Calculated properties

monoclinic HfO2 [P21/c], Na on Hf's site, net spin 1 μB at charge 0 and 0 μB at charge -1, in a metastable form at charge -1; DD-r2SCAN (remark: such values missed their lab check); vertical emission energy if radiative (electron capture at charge 0): 2.80 eV; vertical photoionization energy (electron release from charge -1): 6.13 eV
alpha-GaN, molybdenum interstitial, total spin moment of 0 μB in the +4 charge state and 1 μB in the +3 charge state, with a metastable structure in the +3 charge state; DD-r2SCAN (remark: a lower electronic state was found; such values missed their lab check); vertical emission energy if radiative (electron capture at charge +4): 1.49 eV; vertical photoionization energy (hole release from charge +4): 2.20 eV
beta-Si$_3$N$_4$, pair made of a germanium-for-silicon substitution and the nitrogen vacancy, 3-coordinate N site, mean N–Si bond length 1.73 Å, spin-only moments 0 μB (charge +1) and 1 μB (charge 0), charge +1 in a higher-lying local minimum; HISS (remark: such values missed their lab check); vertical emission energy if radiative (electron capture at charge +1): 2.03 eV; vertical photoionization energy (electron release from charge 0): 4.54 eV; vertical emission energy if radiative (hole capture at charge 0): 2.08 eV; vertical photoionization energy (hole release from charge +1): 4.59 eV
diamond cubic Si [Fd-3m], Be on Si's site, net spin 0 μB at charge 0 and 1 μB at charge -1; DD-r2SCAN (remark: the spin is unsure; depends on the cell's size; such values missed their lab check); vertical emission energy if radiative (electron capture at charge 0): 1.01 eV; vertical photoionization energy (electron release from charge -1): 1.04 eV; vertical emission energy if radiative (hole capture at charge -1): 0.10 eV; vertical photoionization energy (hole release from charge 0): 0.13 eV
α-quartz SiO2 [P3221], Y on Si's site, net spin 1 μB at charge 0 and 0 μB at charge -1; DFT-HSE06 (remark: it has rearranged away from the named sites; such energies were too low in their lab check); vertical emission energy if radiative (electron capture at charge 0): 3.57 eV; vertical photoionization energy (electron release from charge -1): 7.19 eV; vertical emission energy if radiative (hole capture at charge -1): 0.63 eV; vertical photoionization energy (hole release from charge 0): 4.25 eV
4H-SiC, chlorine-for-carbon substitution, at the h site of C, total magnetic moment 0 μ_B for q = +1 and 1 μ_B for q = 0; DD-r2SCAN (remark: the spin is unsure; a lower electronic state was found; such values missed their lab check); vertical emission energy if radiative (electron capture at charge +1): 0.26 eV; vertical photoionization energy (electron release from charge 0): 1.69 eV; vertical emission energy if radiative (hole capture at charge 0): 1.81 eV; vertical photoionization energy (hole release from charge +1): 3.25 eV
beta-Ga$_2$O$_3$, oxygen vacancy, 3-coordinate O site, mean O–Ga bond length 1.91 Å, spin-only moments 0 μB (charge +2) and 1 μB (charge +1), charge +2 in a higher-lying local minimum; DD-r2SCAN (remark: one charge is never the lowest (negative U); the host also self-traps holes; such values missed their lab check); vertical emission energy if radiative (hole capture at charge +1): 1.90 eV